Crystal & System & Theory & Remark & Arrhenius parameter E$_{a}$ for the rate constant from the adsorbed state at 250 °C [eV] & log10 of the forward rate constant from the adsorbed state (s⁻¹) at 250 °C & log10 k$_{r}$ (reverse reaction, k$_{r}$ in s⁻¹) at 250 °C & log10 of the forward rate per site in s⁻¹ at 250 °C, ignoring the reverse reaction \\
\hline
dried amorphous SiO$_{2}$ with 1.4 × 10¹⁴ free OH/cm² and strained, exposed surface Si & reaction PH3 → PH2* + H* (with the H going to the surface's O, opening one of the surface's Si-O bonds), lateral cell area 1.45 nm², under 10 Pa of gas & transition-state theory on HSE06-D3(BJ)//r²SCAN+rVV10 & r2SCAN+rVV10 missed its lab check on sticking probabilities; one patch of a glass that a learned potential made; the slab has a lower form & 0.96 & 3.1 & -2.4 & -2.3 \\